Formula  Space group  Functional  Result
orthorhombic SrHfBi$_{3}$  #57  r²SCAN+rVV10  mean net atomic charge of Sr from Bader analysis 1.38 e; mean net atomic charge of Hf from Bader analysis 1.31 e; mean net atomic charge of Bi from Bader analysis -0.90 e
orthorhombic Ca$_{2}$CuUS$_{5}$  #36  r2SCAN meta-GGA  mean net atomic charge of Ca from Bader analysis 1.54 e; mean net atomic charge of Cu from Bader analysis 0.50 e; mean net atomic charge of U from Bader analysis 2.15 e; mean net atomic charge of S from Bader analysis -1.15 e
EuFe2Si2  I4/mmm  r2SCAN meta-GGA  mean net atomic charge of Eu from Bader analysis 1.32 e; mean net atomic charge of Fe from Bader analysis 0.02 e; mean net atomic charge of Si from Bader analysis -0.68 e
cubic CdIr$_{2}$Se$_{4}$  #227  r2SCAN meta-GGA  mean net atomic charge of Cd from Bader analysis 0.75 e; mean net atomic charge of Ir from Bader analysis 0.29 e; mean net atomic charge of Se from Bader analysis -0.33 e
monoclinic Mg$_{8}$Ir$_{2}$Bi  #8  r2SCAN meta-GGA  mean net atomic charge of Mg from Bader analysis 1.47 e; mean net atomic charge of Ir from Bader analysis -4.60 e; mean net atomic charge of Bi from Bader analysis -2.56 e
C12H8Cl2N2Pb  C2/c  r²SCAN+rVV10  mean net atomic charge of N from Bader analysis -1.34 e; mean net atomic charge of H from Bader analysis 0.11 e; mean net atomic charge of Pb from Bader analysis 1.31 e; mean net atomic charge of C from Bader analysis 0.16 e; mean net atomic charge of Cl from Bader analysis -0.73 e
hexagonal Y$_{3}$AsTe$_{3}$  #176  r²SCAN+rVV10  mean net atomic charge of Y from Bader analysis 1.84 e; mean net atomic charge of As from Bader analysis -1.81 e; mean net atomic charge of Te from Bader analysis -1.24 e
orthorhombic CuPdGaO$_{4}$  #74  r²SCAN+U  mean net atomic charge of Cu from Bader analysis 0.88 e; mean net atomic charge of Pd from Bader analysis 1.40 e; mean net atomic charge of Ga from Bader analysis 1.97 e; mean net atomic charge of O from Bader analysis -1.06 e
orthorhombic Rb$_{2}$LiSb  #63  r²SCAN+rVV10  mean net atomic charge of Rb from Bader analysis 0.71 e; mean net atomic charge of Li from Bader analysis 0.84 e; mean net atomic charge of Sb from Bader analysis -2.25 e
Mn4Ni2GeSi  P-4m2  r2SCAN meta-GGA  mean net atomic charge of Mn from Bader analysis 0.45 e; mean net atomic charge of Ni from Bader analysis -0.41 e; mean net atomic charge of Ge from Bader analysis -0.57 e; mean net atomic charge of Si from Bader analysis -0.42 e
triclinic CrTi$_{6}$O$_{12}$  #2  r²SCAN+U  mean net atomic charge of Cr from Bader analysis 1.91 e; mean net atomic charge of Ti from Bader analysis 2.23 e; mean net atomic charge of O from Bader analysis -1.27 e
Tl2SrMgCl6  R-3  r²SCAN+rVV10  mean net atomic charge of Tl from Bader analysis 0.77 e; mean net atomic charge of Sr from Bader analysis 1.62 e; mean net atomic charge of Mg from Bader analysis 1.75 e; mean net atomic charge of Cl from Bader analysis -0.82 e
Sr3Mn2O6  I4/mmm  r²SCAN+U  mean net atomic charge of Sr from Bader analysis 1.58 e; mean net atomic charge of Mn from Bader analysis 1.72 e; mean net atomic charge of O from Bader analysis -1.36 e
monoclinic lanthanum sulfide bromide  #14  r²SCAN+rVV10  mean net atomic charge of La from Bader analysis 1.97 e; mean net atomic charge of S from Bader analysis -1.24 e; mean net atomic charge of Br from Bader analysis -0.73 e
cubic PdAuZnGa  #216  r2SCAN meta-GGA  mean net atomic charge of Pd from Bader analysis -0.47 e; mean net atomic charge of Au from Bader analysis -0.75 e; mean net atomic charge of Zn from Bader analysis 0.59 e; mean net atomic charge of Ga from Bader analysis 0.63 e
tetragonal Y$_{2}$Mn$_{3}$Si$_{5}$  #128  r2SCAN meta-GGA  mean net atomic charge of Y from Bader analysis 1.62 e; mean net atomic charge of Mn from Bader analysis 0.13 e; mean net atomic charge of Si from Bader analysis -0.73 e